{"formula": "tetragonal Fe2CoPtNi2", "sg": "P4mm, no. 99", "case": "-0.8% biaxial strain in the (110) plane", "xc": "PET-OMat-S (machine-learned potential)", "remark": "without LO-TO splitting", "highest-frequency Γ mode without LO–TO splitting [cm-1]": 270}
{"formula": "B2 NiMn", "sg": "Pm-3m, no. 221", "case": "+3% uniaxial strain along [001]", "xc": "DFT-r2SCAN", "remark": "without LO-TO splitting", "highest-frequency Γ mode without LO–TO splitting [cm-1]": 264}
{"formula": "monoclinic AsSI (arsenic sulfoiodide)", "sg": "P2_1/m, no. 11", "xc": "MACE-MPA-0+D3(BJ) (machine-learned potential)", "remark": "without LO-TO splitting", "highest-frequency Γ mode without LO–TO splitting [cm-1]": 313}
{"formula": "Zr2MoPd", "sg": "P4/mmm", "xc": "PET-MAD-S 1.6 (machine-learned potential)", "remark": "without LO-TO splitting", "highest-frequency Γ mode without LO–TO splitting [cm-1]": 208}
{"formula": "triclinic ordered LuI0.5Cl0.5Br2", "sg": "P1, no. 1", "case": "on the lattice of In2IClBr4", "xc": "PET-OMat-S+D3(BJ) (machine-learned potential)", "remark": "without LO-TO splitting", "highest-frequency Γ mode without LO–TO splitting [cm-1]": 241}
{"formula": "tetragonal ordered Hg0.2Zn0.8Te", "sg": "I-4m2, no. 119", "case": "at 2 GPa", "xc": "DFT-HSE06", "remark": "without LO-TO splitting", "highest-frequency Γ mode without LO–TO splitting [cm-1]": 204}
{"formula": "β-mercury diiodide", "case": "at 0.5 GPa", "xc": "r2SCAN+D3(BJ)", "remark": "without LO-TO splitting", "highest-frequency Γ mode without LO–TO splitting [cm-1]": 195, "measured": "HgI2 (red, P42/nmc) at ambient pressure: highest zone-centre phonon 144 cm⁻¹ (single crystal, B1g mode; some weaker modes not observed, Raman)"}
{"formula": "orthorhombic SnSTe", "sg": "I2_12_12_1, no. 24", "case": "-1% uniaxial strain along [100]", "xc": "SevenNet-l3i5+D3(BJ) (machine-learned potential)", "remark": "doubtful: it relaxed to a cell whose proportions differ from the given one's by over 8%; without LO-TO splitting", "highest-frequency Γ mode without LO–TO splitting [cm-1]": 294}